Simulation summary

Within r2SCAN, tetragonal TaNF [I4/mmm] is found to have a volume per atom of 13.5 Å³ per atom.

hexagonal YPtAs [P63/mmc] was studied in PBE, where its volume per atom equals 20.6 Å³ per atom.